DFT results

Formula  Space group  System  Theory  Remark  Result
GeHfS  P4/nmm  (100) face, 5.4 Å thin film  HSE06  doubtful: it includes the strain energy of another functional's geometry  specific surface energy 1.5 J/m2
AgNiZr4  P4/mcc  -  EAM (force field)  -  elastic tensor component C44 33.71 GPa; VRH Poisson's ratio 0.408
CGe2PbSi6  Cm  -  HSE06  doubtful: it includes the strain energy of another functional's geometry  ΔHf 0.3 eV/atom
Ge4Mo3Si2  C2/m  -  HISS  -  electronic DOS in a window of about ±0.4 eV centered on the Fermi energy 0.070 states/eV per atom
Al2Pd5  P-1  neutral Al vacancy defect, 28-atom cell, Al-rich growth conditions  MACE-MPA-0 (machine-learned potential)  -  formation energy E_f 3.0 eV
Al3Au2CuHf3  P31m  neutral Au antisite on the Al site, 27-site supercell, all Δμ = 0 relative to the elemental phases  r²SCAN+SOC  doubtful: it includes the strain energy of another functional's geometry  formation energy E_f -0.2 eV
Ge7Nb10  P-31m  neutral interstitial H atom, 34-atom cell, Nb-rich growth conditions  PET-MAD-S 1.6 (machine-learned potential)  -  formation energy E_f 0.1 eV
GeRhTe  Pbca  (100) face, 9.5 Å thin film  r²SCAN+D3(BJ)  -  specific surface energy 1.4 J/m2